Computed values

Calculations on the iron cobalt germanide FeCo2Ge4 [C2/m, #12] with MACE-MPA-0 (machine-learned potential) yield an average volume per atom of 14.8 A^3/atom.
Calculations on intermetallic Mg2NiCu [Fm-3m, #225] with DFT (r2SCAN) yield an average volume per atom of 14.4 A^3/atom.
Calculations on Al7As4Sb3 [R3] (+0.8% uniaxial strain along [0001]) with MACE-MPA-0 (machine-learned potential) yield an E_strain of 0.515 meV atom⁻¹ and a uniaxial stress (tension positive) of 0.796 GPa.
Calculations on Mg3Cd3S4Se2 [P3m1, #156] (+3% biaxial strain in the (0001) plane) with GAM yield an electron effective mass m* of 0.19 m_0.
With hybrid DFT (HSE06), we obtain for the zirconium copper silver silicide Zr2Cu3AgSi4 [C222, #21] a computed energy gap of 0.00 eV.
With DFT-PBEsol, we obtain for the yttrium scandium bismuth selenide Y2Sc2BiSe3 [Cmmm, #65] an average volume per atom of 23.1 A^3/atom.
With optB88-vdW+U+SOC, we obtain for EuCu2Al [R-3m] a N(E) within ~0.2 eV of E_F of 0.513 states/eV per atom, a largest atomic spin magnetic moment of 6.709 μB and a largest orbital moment magnitude on any atom of 0.033 μB.
Calculations on the niobium aluminum nitride Nb3AlN [Cmcm, #63] with DFT-PBEsol (remark: without LO-TO splitting) yield a highest-frequency Γ mode without LO–TO splitting of 574 cm⁻¹.
Calculations on Zn3S2Se [P-4m2, #115] with DFT-PBEsol yield an electron effective mass m* of 0.14 m_0.
Calculations on CdZn5Se2Te4 [P3m1, #156] with hybrid DFT (HSE06) yield an E_f of -0.65 eV per atom.
Calculations on intermetallic Ni7Cu2 [P-62m, #189] with EAM (force field) yield a lowest optical phonon frequency at Γ (imaginary shown as negative) of 57.43 cm⁻¹.
With GW (G0W0 from PBE), we obtain for ferroelectric LiNbO3 [R3c, #161] a computed minimum direct energy gap of 5.037 eV. As measured, it has a smallest direct gap of 4.3 eV (single crystal, 298 K, direct transition).
With optB88-vdW, we obtain for the rubidium niobium hydride RbNbH6 [Pmmm, #47] (at 2.5 GPa) a N(E) within ~0.2 eV of E_F of 0.332 states/eV per atom.
Calculations on Fe7Ga [I4/mmm] with DFT-PBEsol yield an E_f of -0.06 eV per atom.
Calculations on intermetallic MgLa2 [I4/mmm, #139] (at 3 GPa) with hybrid DFT (HSE06) yield a computed energy gap of 0.00 eV.
Calculations on TeO2 [C2/c, #15] (+1.5% shear strain between [100] and [010]) with mBEEF yield an electron effective mass m* of 0.50 m_0.
With r2SCAN+SOC, we obtain for Zr2Ti2Zn [Cmmm] (remark: doubtful: it includes the strain energy of another functional's geometry) an E_f of -0.05 eV per atom.
Calculations on Sn4Pb2STe5 [P3m1, #156] with DFT (r2SCAN) yield a mass density of 6.803 g cm⁻³, a mean nearest-neighbour distance of 3.127 Å, a lattice parameter a of 4.478 Å, a c of 21.92 Å and an average of the 6 shortest interatomic distances from the Pb site of 3.197 Å.
With MS-B86bl, we obtain for the barium gold gallium germanide Ba2Au4GaGe3 [P-4m2, #115] a N(E) within ~0.2 eV of E_F of 0.458 states/eV per atom.
Calculations on the scandium gallium fluoride Sc2GaF9 [P-3m1, #164] (-3.6% uniaxial strain along [0001]) with hybrid DFT (HSE06) yield a computed minimum direct energy gap of 9.049 eV, an E_strain of 4.281 meV atom⁻¹ and a uniaxial stress (tension positive) of -2.225 GPa.
Calculations on V3CdN2 [P63/mmc] with DFT-PBEsol yield an average volume per atom of 11.1 A^3/atom.
With DFT-PBEsol, we obtain for Cd2GeTe4 [I-42m, #121] a lowest optical phonon frequency at Γ (imaginary shown as negative) of 43.32 cm⁻¹.
With DFT (r2SCAN), we obtain for the chromium carbide Cr2C [I4/mcm, #140] an average volume per atom of 8.9 A^3/atom.
With SevenNet-l3i5 (machine-learned potential), we obtain for intermetallic Au2Ag3 [P2/m, #10] (remark: without LO-TO splitting) a highest-frequency Γ mode without LO–TO splitting of 149 cm⁻¹.